Calculated properties

AgZn$_3$GaS$_5$ (C222$_1$, #20)
functional: r2SCAN+rVV10
density: 4.42 g cm⁻³
ΔE vs. competing phases: 14 meV/atom
cohesive energy: 3.48 eV per atom

MnGa$_2$ (P4/mmm, #123)
functional: DFT (r2SCAN)
density: 6.60 g cm⁻³
ΔE vs. competing phases: 19 meV/atom
cohesive energy: 3.13 eV per atom
electronic density of states at the Fermi level N(E$_F$): 0.50 per eV per atom

Ra$_2$IrO$_5$ (Pnma, #62)
functional: r2SCAN+rVV10
density: 9.57 g cm⁻³
ΔE vs. competing phases: -23 meV/atom
cohesive energy: 5.19 eV per atom

MgNi$_4$As$_2$ (P4$_2$/mnm, #136)
functional: DFT (r2SCAN)
density: 7.30 g cm⁻³
ΔE vs. competing phases: 11 meV/atom
cohesive energy: 4.05 eV per atom
electronic density of states at the Fermi level N(E$_F$): 0.50 per eV per atom

Co4Ga3Ge (R3)
functional: DFT (r2SCAN)
density: 8.82 g cm⁻³
ΔE vs. competing phases: 50 meV/atom
cohesive energy: 4.03 eV per atom
electronic density of states at the Fermi level N(E$_F$): 0.77 per eV per atom

iron diarsenide (Pnnm, #58)
functional: DFT (r2SCAN)
density: 7.59 g cm⁻³
ΔE vs. competing phases: -43 meV/atom
cohesive energy: 3.60 eV per atom
measured: density 7.4 g/cm³ (loellingite)

bismuth oxysulfide (Pnnm, #58)
functional: r2SCAN+rVV10
density: 9.09 g cm⁻³
ΔE vs. competing phases: -45 meV/atom
cohesive energy: 3.89 eV per atom

Pt5Al3 (Pbam)
functional: DFT (PBEsol)
density: 15.24 g cm⁻³
ΔE vs. competing phases: -2 meV/atom
electronic density of states at the Fermi level N(E$_F$): 0.32 per eV per atom
measured: density 15.342 g/cm³ (X-ray)

Ti$_4$ON$_3$ (Pm$\bar{3}$m, #221)
functional: DFT (r2SCAN)
density: 5.44 g cm⁻³
ΔE vs. competing phases: 59 meV/atom
cohesive energy: 6.59 eV per atom
electronic density of states at the Fermi level N(E$_F$): 0.47 per eV per atom

Co$_4$SnSb$_{12}$ (Im$\bar{3}$, #204)
functional: DFT (r2SCAN)
density: 7.90 g cm⁻³
ΔE vs. competing phases: 86 meV/atom
cohesive energy: 3.15 eV per atom
electronic density of states at the Fermi level N(E$_F$): 0.36 per eV per atom

RbLiPbO$_3$ (Cmcm, #63)
functional: r2SCAN+rVV10
density: 6.24 g cm⁻³
ΔE vs. competing phases: 45 meV/atom
cohesive energy: 3.80 eV per atom

HfMn$_6$Sn$_6$ (P6/mmm, #191)
functional: DFT (r2SCAN)
density: 8.34 g cm⁻³
ΔE vs. competing phases: 13 meV/atom
cohesive energy: 3.58 eV per atom
electronic density of states at the Fermi level N(E$_F$): 0.77 per eV per atom

ThAgPO (P4/nmm, #129)
functional: DFT (r2SCAN)
density: 9.20 g cm⁻³
ΔE vs. competing phases: -11 meV/atom
cohesive energy: 5.82 eV per atom

Cd3In2S6 (R3)
functional: r2SCAN+rVV10
density: 4.46 g cm⁻³
ΔE vs. competing phases: 60 meV/atom
cohesive energy: 3.27 eV per atom

magnesium silver antimonide (F$\bar{4}$3m, #216)
functional: DFT (r2SCAN)
density: 6.11 g cm⁻³
ΔE vs. competing phases: 20 meV/atom
cohesive energy: 2.64 eV per atom
electronic density of states at the Fermi level N(E$_F$): 0.12 per eV per atom

CaMn$_3$Ti$_4$O$_{12}$ (Im$\bar{3}$, #204)
functional: DFT (r2SCAN)
density: 4.64 g cm⁻³
ΔE vs. competing phases: 41 meV/atom
cohesive energy: 6.17 eV per atom

Lu$_2$Cu$_2$In (P4/mbm, #127)
functional: r2SCAN+rVV10
density: 10.08 g cm⁻³
ΔE vs. competing phases: -39 meV/atom
cohesive energy: 4.43 eV per atom
electronic density of states at the Fermi level N(E$_F$): 0.68 per eV per atom

CaIr2Ge2 (I4/mmm)
functional: DFT (r2SCAN)
density: 10.56 g cm⁻³
ΔE vs. competing phases: -99 meV/atom
cohesive energy: 5.55 eV per atom
electronic density of states at the Fermi level N(E$_F$): 0.25 per eV per atom

V$_2$Mo$_2$C$_3$ (C2/m, #12)
functional: DFT (r2SCAN)
density: 7.40 g cm⁻³
ΔE vs. competing phases: 63 meV/atom
cohesive energy: 6.56 eV per atom
electronic density of states at the Fermi level N(E$_F$): 0.50 per eV per atom

Nb$_4$FeP (P4/mcc, #124)
functional: DFT (PBEsol)
density: 8.27 g cm⁻³
ΔE vs. competing phases: 79 meV/atom
electronic density of states at the Fermi level N(E$_F$): 1.04 per eV per atom

HfCu (P4/nmm)
functional: optB86b-vdW
density: 12.10 g cm⁻³
ΔE vs. competing phases: 11 meV/atom
electronic density of states at the Fermi level N(E$_F$): 0.56 per eV per atom

Cu2Al6O5(BO3)4 (Cm)
functional: DFT (r2SCAN)
density: 3.16 g cm⁻³
ΔE vs. competing phases: 15 meV/atom
cohesive energy: 6.24 eV per atom

CdF2 (P42/mnm)
functional: DFT (r2SCAN)
density: 5.46 g cm⁻³
cohesive energy: 3.39 eV per atom
measured: CdF2 (Fm-3m): density 6.34 g/cm³ (single crystal), cohesive energy 3.32 eV per atom (heats of formation)

HfZrCN (R3m)
functional: DFT (r2SCAN)
density: 9.97 g cm⁻³
ΔE vs. competing phases: 8 meV/atom
cohesive energy: 7.66 eV per atom
electronic density of states at the Fermi level N(E$_F$): 0.23 per eV per atom

sodium iodate (Pnma, #62)
functional: DFT (r2SCAN)
density: 4.45 g cm⁻³
ΔE vs. competing phases: -95 meV/atom
cohesive energy: 3.13 eV per atom
measured: density 4.28 g/cm³

BaMg$_2$Cl$_6$ (P$\bar{3}$1m, #162)
functional: DFT (r2SCAN)
density: 2.69 g cm⁻³
ΔE vs. competing phases: 24 meV/atom
cohesive energy: 3.87 eV per atom

Li4Fe7O12 (P21)
functional: r2SCAN+U
density: 4.64 g cm⁻³
ΔE vs. competing phases: 55 meV/atom

BaGe7P12 (R-3)
functional: DFT (r2SCAN)
density: 3.87 g cm⁻³
ΔE vs. competing phases: -25 meV/atom
cohesive energy: 3.71 eV per atom

Ti3Ir3Al2 (R3m)
functional: DFT (PBEsol)
density: 11.21 g cm⁻³
ΔE vs. competing phases: 46 meV/atom
electronic density of states at the Fermi level N(E$_F$): 0.32 per eV per atom

Pd$_3$S$_8$ (R$\bar{3}$, #148)
functional: DFT (r2SCAN)
density: 4.74 g cm⁻³
ΔE vs. competing phases: 57 meV/atom
cohesive energy: 3.49 eV per atom
electronic density of states at the Fermi level N(E$_F$): 0.39 per eV per atom

Ba$_2$Ag$_2$O$_5$ (Pna2$_1$, #33)
functional: r2SCAN+U+rVV10
density: 5.98 g cm⁻³
ΔE vs. competing phases: 58 meV/atom

orthorhombic MnAl$_6$
functional: DFT (r2SCAN)
density: 3.39 g cm⁻³
ΔE vs. competing phases: 16 meV/atom
cohesive energy: 3.66 eV per atom
electronic density of states at the Fermi level N(E$_F$): 0.30 per eV per atom
measured: density 3.3065 g/cm³ (single crystal, contains slight Zn, Zn0.03Mn0.96Al6, X-ray density)